Simulation summary

[PBE] Rb2CuF4 [Cmce]: density = 4.01 g/cm³, energy above competing phases = -23 meV/atom, cohesive energy = 3.65 eV/atom
[PBE] delafossite CuFeO2: energy of formation = -0.9 eV per atom [experiment: formation enthalpy -127.3 kcal/mol (single crystal, 298 K)]
[r²SCAN+rVV10] Th3ScSb5 [P63/mcm]: energy of formation = -1.1 eV per atom
[r²SCAN+U] monoclinic Al3CrO6 [C2/m, No. 12]: net moment = 0.0 μB per atom